Computed values

Compound; Symmetry; System; Method; Result
EuMo6S8; P-1; -; r²SCAN; "nearest-neighbour Mo–S distance 2.39 Å; nearest-neighbour Eu–S distance 2.81 Å"
MgNiAl4O8; R3m; -; r²SCAN+U; net magnetic moment μ 0.0 μB/atom
PbIn2Br2Cl2; C2/m; -; r²SCAN+rVV10; "electron effective mass parallel to the layers 0.54 mₑ; electron DOS effective mass 0.98 mₑ; effective conduction band density of states (300 K) 2.4e+19 per cm³; energy distance from the lowest conduction band to the next 1.09 eV; hole mass 0.72 mₑ; intralayer hole effective mass 0.65 mₑ"
SnTaSe2; C2; -; r²SCAN; "occupation n_5s per Sn atom 1.7; centre of gravity of the occupied Sn 5s states with respect to the Fermi energy -6.67 eV; occupation n_5p per Sn atom 2.1; centre of gravity of the occupied Sn 5p states with respect to the Fermi energy -2.94 eV; occupation n_5d per Ta atom 4.0; centre of gravity of the occupied Ta 5d states with respect to the Fermi energy -2.99 eV"
La2Ni3As; Fmmm; -; r²SCAN; "average Bader charge of La 1.49 e; average Bader charge of Ni -0.63 e; average Bader charge of As -1.10 e"
ordered Hf0.5Zr4.5In; P4/mmm; -; r²SCAN; "unscreened Drude plasma energy 2.79 eV; smallest principal value of unscreened ħω_p 2.43 eV; ħω of the lowest plasmon 15.97 eV; plasmonic quality factor −ε_1/ε_2 at 633 nm 0.25; solar absorptance of an opaque sample 37 %; light transmittance τ_v of a 10 nm layer 23 %"
V7Ir; I4/mmm; -; r²SCAN; "ε_2 at 3 eV excluding the intraband (Drude) term 26; ε_2 at 5 eV excluding the intraband (Drude) term 9.6"
CsSeO2Cl; P21/m; -; r²SCAN; "magnitude of C_Q(O) 7.19 MHz; highest nuclear quadrupole resonance frequency of oxygen 1.96 MHz"
calcium manganite; Cmcm; -; r²SCAN+U shifted to the HSE06 gap; "refractive index n (λ → ∞) 2.37; ε_∞ 5.61; index of refraction n for 589 nm light 2.51; Δn(λ → ∞) 0.198; birefringence at 589 nm 0.286; Abbe's number 11"
SbP5O15; P21/m; 121Sb Mössbauer spectrum; r²SCAN+rVV10; "isomer shift (IS) at the Sb site relative to InSb 9.52 mm/s; Sb quadrupole coupling constant 7.57 mm/s; antimony electric field gradient (V_zz) -17.3 ×10²¹ V/m²; Sb quadrupolar asymmetry parameter η_Q 0.31"
CaFe2PN; Cmcm; -; r²SCAN; bulk elastic modulus 119 GPa
LaGa4Al; Cmcm; -; r²SCAN; "average volume of lanthanum atoms by Bader partitioning 22.6 Å3; average volume of gallium atoms by Bader partitioning 21.6 Å3; average volume of aluminum atoms by Bader partitioning 12.4 Å3"